| formula | case | method | remark | smallest bonded Ti–N distance [Å] | maximum Ti–N bond length [Å] | Ti–Al bond length to the adsorbate [Å] |
|---|---|---|---|---|---|---|
| bare TiN(100) | surface Ti atom (bonded to 5 N, and to Al of the adsorbate; 0.1 Å below the adsorbate-free surface's top heavy atom) beside the adsorbed product of the step AlCl3 → AlCl2* + Cl*, coverage 0.86 per nm² | r²SCAN+rVV10 | the product may have lower forms | 2.00 | 2.26 | 2.55 |